HISS run on corundum (Al2O3), Rh in an interstitial position (Rh_i), spin magnetic moments of 0 and 1 μB in charge states +3 and +2, respectively, metastable in charge state +2 finished: mass-weighted lattice relaxation ΔQ between the +3 and +2 charge states = 1.50 amu^½ Å, maximum displacement of any atom between the q = +3 and q = +2 geometries = 0.19 Å
harmonic transition-state theory on rev-vdW-DF2 run on reaction ZrCl3* → ZrCl2* + Cl* on Si-terminated ZrSi2(021) (axes c < a < b) (remark: this method missed its lab check on barriers) finished: log10 k_f(200 °C) in s⁻¹ = 3.2, log10 k_f(300 °C) in s⁻¹ = 4.8, log10 k_f(400 °C) in s⁻¹ = 6.0, log10 of the reverse rate coefficient in s⁻¹ per surface site at 300 °C, for unit coverages of the reacting species = 5.0
r²SCAN run on molybdenum silicide (Mo3Si) in Pm-3n, O bound to the Mo vacancy, O with 1 Si and 2 Mo neighbors, incl. vacancy formation, μ_O from H2O with H2 released, μ_Mo from pure Mo (remark: not checked against measurements) finished: dissolution energy neglecting zero-point vibrations = 3.19 eV, ZPE-corrected solution energy = 2.96 eV
LAK on r2SCAN geometries run on amorphous InGaZnO4, O atom (bonded to 1 In and 3 Zn at 1.92 to 2.24 Å), defect-free, quenched sample 1 (remark: such values missed their lab check; a learned potential made the glass) finished: electric quadrupole coupling constant C_Q of the O-17 nucleus = -1.70 MHz
r2SCAN-D4//PBE0-D3(BJ) run on the gas-phase reaction Co(vtms)(CO)2(NO) → Co(CO)2(NO) + SiMe3(vinyl), vtms: vinyltrimethylsilane (remark: this method missed its lab check; the functionals disagree widely; the program warned about an electronic state) finished: bond dissociation enthalpy, ΔH_298 = 147.4 kJ mol⁻¹
r²SCAN run on wz-GaN:Ca,Nb with 16.7% Ca and 8.33% Nb as percentages of all cation sites, zero stress, one Ga36Ca8Nb4N48 special quasirandom structure (SQS), single-domain (remark: not checked against measurements) finished: e33 = 0.98 C m⁻², e31 = -0.40 C m⁻², e15 = -0.29 C m⁻², e31,f piezoelectric coefficient of a substrate-clamped film = -0.81 C m⁻²
B2GP-PLYP-D3(BJ)//ωB97X-D3(BJ) run on gas-phase dissociative ionization e⁻ + RhCp(OH2) → Rh(OH2) + Cp⁺ + 2 e⁻ (remark: not checked against measurements; a ground state's spin is unsure) finished: thermochemical threshold at 0 K = 11.67 eV
HSE06//r2SCAN+rVV10 run on F/AlN(10-10) with 13.0 F atoms nm⁻² adsorbed on the originally clean surface, A = 0.93 nm² per surface cell (remark: a rebuilt layer, which a real surface needn't reach; not fully relaxed) finished: vacuum level offset between the modified and unmodified surfaces (modified minus unmodified), referenced to the bulk-like region of the slab = 2.04 eV
ωB97X-D3(BJ) run on gaseous SeF2⁺, doublet, cation of: selenium difluoride finished: zero point energy (ZPE) = 0.123 eV
ωB97M-V//ωB97X-D3(BJ) run on SiHF2⁻(g) → SiF2(g) + H⁻(g) (remark: not checked against measurements) finished: 0 K dissociation energy = 2.61 eV
rev-vdW-DF2 run on Si(111), with one H on each top Si atom, ordered monolayer of the alkyne C20H38 (Si-H* + R-C≡CH → Si-CH=CHR*, R = octadecyl), 3.91 molecules per nm², 2 per cell (remark: this kind of calculation missed its lab check; such tilts were far too large) finished: avg. tail tilt vs. surface normal = 47.5 deg
HSE06 on r2SCAN geometries run on amorphous InGaZnO_x (In/Ga/Zn molar ratio 1/1/4), Ga atom (bonded to 4 O at 1.82 to 1.88 Å), undefected host, quenched structure no. 1 (remark: such values missed their lab check; a learned potential made the glass) finished: C_Q(⁷¹Ga) = 16.6 MHz
ωB97M-V//ωB97X-D3(BJ) run on the gas-phase dissociation TaF4(OtBu)⁺ (rearranged) → TaF3(OtBu)⁺ + F (remark: not checked against measurements) finished: 0 K dissociation energy = 2.83 eV
r2SCAN+rVV10 run on unsupported 7-cation-layer ZrO2 (100) slab cleaved from the monoclinic P21/c phase, bare surfaces (remark: not checked against measurements) finished: mean cation q_Bader (cation layer 7 from the higher-E_vac face) = 2.59 e
HSE run on B-Ta2O5, Mn incorporated on the Ta sublattice (MnTa), each chemical potential set to the energy per atom of the pure element (remark: a hybrid suits this metal reservoir poorly; not checked against measurements) finished: formation energy in the -2 charge state with the Fermi level at the valence band maximum = 10.40 eV, formation energy in the -3 charge state with the Fermi level at the valence band maximum = 13.60 eV
r²SCAN run on amorphous InGaZnO_x (In/Ga/Zn molar ratio 1/3/6), O atom (bonded to 1 In, 1 Ga and 2 Zn; 3.90 Å from the defect) at an O vacancy (charge 0; the missing O was bonded to 1 In, 2 Ga and 1 Zn; nearest metals Ga at 1.6 Å, Ga at 1.7 Å, Zn at 1.8 Å, In at 2.8 Å and Ga at 3.2 Å) (remark: such values missed their lab check; a learned potential made the glass) finished: electric quadrupole coupling constant C_Q of the O-17 nucleus = 3.68 MHz, EFG tensor asymmetry = 0.13
r2SCAN+rVV10 run on (3-aminopropyl)triethoxysilane adsorbed on bare Ru(0001), undissociated, 0.63 molecules/nm² finished: d_min(O_ads-Ru_surf) = 2.31 Å, d_min(N_ads-Ru_surf) = 2.24 Å, d_min(H_ads-Ru_surf) = 1.96 Å, largest change in C–H bond distance upon adsorption = 0.041 Å, largest change in C–O bond distance upon adsorption = 0.028 Å, largest change in Si–O bond distance upon adsorption = 0.020 Å
optB88-vdW on rev-vdW-DF2 geometries run on adsorbate-free Cu(111) surface, ordered monolayer of the alcohol C18H38O (R-OH → RO* + ½ H2, R = octadecyl), areal density 3.64 nm⁻², 1-molecule supercell (remark: this kind of calculation missed its lab check; such changes were mostly too negative; noisy by about 0.05 eV) finished: work function shift ΔΦ on coating = -1.50 eV
ωB97M-V//ωB97X-D3(BJ) run on gas-phase dissociative ionization e⁻ + Se(NH2)(OiPr) → Se(OiPr) + NH2⁺ + 2 e⁻ (remark: not checked against measurements) finished: thermochemical threshold at 0 K = 13.65 eV
r²SCAN run on amorphous InGaZnO_x (In/Ga/Zn molar ratio 2/1/1), Ga atom (bonded to 4 O; 2.56 Å from the defect) at an O vacancy (charge +2; the missing O was bonded to 1 In and 2 Ga; nearest metals Ga at 2.3 Å, In at 2.5 Å, Ga at 2.6 Å, In at 3.1 Å and In at 3.6 Å) (remark: not checked against measurements; a learned potential made the glass; without the cell's charged background, about 0.2 eV higher per unit of positive charge; with the core hole its sign may differ) finished: Ga 1s binding energy shift in the initial-state approximation, relative to the Ga mean in the pristine film = -0.46 eV, initial-state contribution to the Ga 1s binding energy shift, referenced to the same atom with no defect present = -0.24 eV
r2SCAN+rVV10//rev-vdW-DF2 run on reaction Ta(CO)* → Ta* + CO* on N-terminated ε-TaN(10-11) (remark: this method puts whole depositions too far uphill) finished: energy of reaction with all species adsorbed separately = 1.29 eV
RPBE ΔSCF on r2SCAN+rVV10 geometries run on bare TiN(100), N atom (bonded to H, C and N; donating an H bond to N) of intact adsorbed 1,2,4-triazole, coverage 0.86 per nm² (remark: not checked against measurements) finished: core-level N 1s binding-energy shift (relative to N bonded to H, C and N in gaseous triazole, after adding the adsorbate-free surface's work function) = -3.22 eV
ωB97M-V//ωB97X-D3(BJ) run on product complex of the gas-phase protolysis MoH2Cp2 + N2H4 → MoH2(NH2NH)Cp + CpH, multiplicity: singlet (remark: not checked against measurements) finished: H − H(separated reactants) at 298 K = 99.8 kJ mol⁻¹
transition-state theory on rev-vdW-DF2//r2SCAN+rVV10 run on β-Si3N4(0001) with 6.0 OH and 6.0 NH per nm², carrying the product of O-H* + MoF6 → O-MoF5* + HF, H2 adsorbed, slab cell with a surface area of 1.50 nm² (remark: not checked against measurements; the slab has a lower form) finished: common logarithm of k_des in s⁻¹ for the molecularly adsorbed species leaving intact at 350 °C = 13.0, common logarithm of k_des in s⁻¹ for the molecularly adsorbed species leaving intact at 450 °C = 13.0
ωB97X-D3(BJ) run on gas-phase reaction WF6 + HOSiH2OSiH2OH → W(OSiH2OSiH2OH)F5 + HF, path: proton relay through the neighboring OH; second reactant: a molecular model of a pair of neighbouring silanols; surface modeled: silica finished: activation entropy at 298 K and 1 bar relative to the separated reactants on the singlet surface = -213.2 J/(mol K), change in zero-point energy on going from the free reactants to the singlet transition state = 4.5 kJ mol⁻¹
GGA-PBEsol run on pararammelsbergite (NiAs2), r2SCAN-relaxed structure, a < b < c finished: Fermi velocity averaged over the Fermi surface = 4.07 ×10⁵ m/s
scalar-relativistic r2SCAN run on pair of neutral Ge and Ru atoms in vacuum, screened-to-unscreened ratio of the internuclear potential, for the lowest state found (remark: not checked against measurements) finished: screening function at r = 0.3 Å = 0.131, screening function at r = 0.35 Å = 0.102, screening function at r = 0.4 Å = 0.0810, screening function at r = 0.45 Å = 0.0658, screening function at r = 0.5 Å = 0.0529, screening function at r = 0.6 Å = 0.0333
HSE run on single missing O atom in a stack of amorphous HfO2 between two TiN(001) electrodes with 5.2 further O atoms per nm², N = 8.6×10¹³ cm⁻², 2.1 Å from the electrode's outermost plane at interface 1, site with 1 Hf and 1 Ti bonds (remark: one site in one model; only its sign was checked against measurements) finished: ΔSBH for electrons (positive = increase in effective work function) = -0.26 eV
r2SCAN-D4/SMD//B3LYP-D4 run on the aqueous cleavage of the Si-O bond of Si(OH)-O at a corner of the prism Si6O9, on the edge between its two triangles, whose other corners bear H (a cluster model of SiO2) by water (helped by H3PO4), 3 further explicit waters, etchant at 1 mol/L, associative path (remark: this method missed its lab check) finished: Gibbs free energy of the reactant complex relative to the separated reactants at 25 °C = 13.5 kJ mol⁻¹, ΔG‡(TS1) vs. separated reactants (Si–O formation, 25 °C) = 57.7 kJ mol⁻¹, ΔG of the first intermediate (adduct) vs. separated reactants at 25 °C = 44.1 kJ mol⁻¹, relative Gibbs energy of TS2 (2 H transfers, 25 °C, separated reactants = 0) = 58.2 kJ mol⁻¹, G_rel of intermediate 2 (adduct, 25 °C, reference: reactants at infinite separation) = 61.2 kJ mol⁻¹, ΔG(separated reactants → TS3, 25 °C) for Si–O cleavage coupled with 3 H transfers = 85.8 kJ mol⁻¹
scalar-relativistic r2SCAN run on pair of neutral Ne and Cs atoms in vacuum, zero of energy at infinitely separated atoms, lowest electronic state obtained (remark: not checked against measurements) finished: interaction potential at an internuclear distance of 0.6 Å = 621.5 eV, interaction potential at an internuclear distance of 0.7 Å = 388.1 eV, interaction potential at an internuclear distance of 0.8 Å = 241.3 eV, interaction potential at an internuclear distance of 0.9 Å = 149.8 eV, interaction potential at an internuclear distance of 1 Å = 95.00 eV, interaction potential at an internuclear distance of 1.1 Å = 62.25 eV
r²SCAN run on amorphous InGaZnO_x (In/Ga/Zn molar ratio 1/1/2), O atom (neighbours Ga at 1.85 Å (which has 3 O), Zn at 2.02 Å (4 O), In at 2.14 Å (5 O); 2.65 Å from the defect) at an O vacancy (charge +1; the missing O was bonded to 2 Ga and 1 Zn; nearest metals Ga at 1.7 Å, Ga at 2.2 Å, Ga at 3.1 Å, Zn at 3.3 Å and Zn at 3.4 Å) (remark: not checked against measurements; a learned potential made the glass; this form is never the stable one in HSE06) finished: ¹⁷O a_iso = -49.3 MHz, principal ¹⁷O HFCC (smallest in magnitude) = -42.2 MHz, principal value of A(¹⁷O) with the second-largest magnitude = -42.4 MHz, ¹⁷O hyperfine principal value (largest in magnitude) = -63.3 MHz
GGA-PBEsol run on HfO2:(Gd,Nb) in the polar Pca2₁ phase, on 6.25% and 6.25% of cation sites respectively, stress-free, single Hf28Gd2Nb2O64 special quasirandom structure, collective polarization reversal through the Pbcm intermediate with oxygen crossing the cation planes (remark: the same calculation in r2SCAN+rVV10 missed its lab check; real films switch at far lower fields) finished: intrinsic coercive field from max. dE/dP along the path, forward switching = 18.2 MV/cm, backward-switching intrinsic E_c, from the steepest gradient of the energy–polarization path = 17.7 MV/cm